Calculations on the GaSb/InAs0.9375Sb0.0625 interface (substrate: Al0.3125Ga0.6875Sb(110)) with HSE06 + spin-orbit coupling yield a barrier height for electrons going from GaSb to InAs0.9375Sb0.0625 of -0.892 eV, a barrier height for holes going from GaSb to InAs0.9375Sb0.0625 of 0.528 eV, a theoretical Eg(GaSb) of 0.549 eV and a theoretical Eg(InAs0.9375Sb0.0625) of 0.185 eV.
With r2SCAN+rVV10, we obtain for Na (110) deposited on Ir (111), coincidence cell 3 an interface separation energy of 1.87 J/m^2, a minimum distance across the interface d_min of 2.78 angstrom and a Φ(Na) − Φ(Ir) of -2.75 eV.
Calculations on TiW (111) [bcc (111)] deposited on Zr2InN (0001) with r2SCAN+rVV10 yield an interface separation energy of 4.22 J/m^2, a minimum distance across the interface d_min of 2.62 angstrom and a Φ(TiW) − Φ(Zr2InN) of -0.273 eV.
With r2SCAN+rVV10 with HSE06 band edges, we obtain for a film of AgGaTe2 (101) on cubic HfO2 (111) a barrier height for holes going from AgGaTe2 to HfO2 of 3.46 eV and a barrier height for electrons going from HfO2 to AgGaTe2 of -0.914 eV.
With r2SCAN+rVV10 with HSE06 band edges, we obtain for a film of cubic ZnS (100) on tetragonal HfO2 (100) a barrier height for holes going from ZnS to HfO2 of 2.05 eV and a barrier height for electrons going from HfO2 to ZnS of -0.855 eV.
Calculations on WSe2 monolayer supported on Rh (111) with r2SCAN+rVV10 yield a Wad (unrelaxed) of 1.30 J/m^2, an equilibrium interlayer distance deq of 2.38 angstrom, a work function Φ of the contact of 5.19 eV and a vacuum level change (sheet-covered minus bare surface) of -0.769 eV.
Calculations on CdF2 (111) deposited on ZnO (0001)B, coincidence cell 2 with r2SCAN+rVV10 yield an interface separation energy of 1.31 J/m^2 and a minimum distance across the interface d_min of 2.13 angstrom.
With r2SCAN+rVV10, we obtain for Pm-3m TbMg(110) on Fm-3m PbSe(110) (remark: this method failed a lab check: work of separation) an interface separation energy of 1.81 J/m^2.
With r2SCAN+rVV10, we obtain for Pt2Si (100) deposited on TaON (111) (remark: this method failed a lab check: work of separation) an interface separation energy of 1.71 J/m^2.
Calculations on NiSb (10-11) deposited on Mg3Nb6O11 (10-10), coincidence cell 2 with r2SCAN+rVV10 (remark: this method failed a lab check: work of separation) yield an interface separation energy of 1.52 J/m^2.
Calculations on Ir4Si5 (001) deposited on HfB2 (10-11) with r2SCAN+rVV10 yield an interface separation energy of 3.46 J/m^2, a minimum distance across the interface d_min of 1.97 angstrom and a Φ(Ir4Si5) − Φ(HfB2) of 0.694 eV.
Calculations on TlBr (100) deposited on monoclinic Al2O3 (100) with r2SCAN+rVV10 yield an interface separation energy of 0.295 J/m^2, a minimum distance across the interface d_min of 3.25 angstrom and an interfacial dipole shift of 0.0991 eV.
Calculations on the Pb (111)/MgO (001) interface with r2SCAN+rVV10 with HSE06 band edges yield an electron Schottky barrier of 3.66 eV.
With r2SCAN+rVV10, we obtain for Pm-3m YB6(110) on P-3m1 Zr5Te6(11-20), fit 2 an interface separation energy of 2.11 J/m^2, a minimum distance across the interface d_min of 2.30 angstrom and a Φ(YB6) − Φ(Zr5Te6) of 1.82 eV.
Calculations on F-43m GaN(110) on P63mc BeO(11-20) with r2SCAN+rVV10 with HSE06 band edges yield a barrier height for holes going from GaN to BeO of 1.95 eV and a barrier height for electrons going from BeO to GaN of -4.64 eV.
With r2SCAN with HSE06 band edges, we obtain for Pt2Si on InGaP2(001) (remark: this method failed a lab check: a barrier's change between two contacts on one III–V crystal; this method failed a lab check: a barrier's change between two nitrides or other such compounds on Si or Ge) an electron Schottky barrier of 1.22 eV and a hole Schottky barrier of 0.509 eV.